Computed values

PET-OMat-S (machine-learned potential) predicts that Ru2VMg [No. 123] has an elastic constant C44 of 73.41 GPa, a Poisson's ratio (Hill average) of 0.280, a longitudinal speed of sound in a polycrystal of 5.732 km/s, a transverse speed of sound in a polycrystal of 3.169 km/s and an elastic Debye temperature of 432.5 K.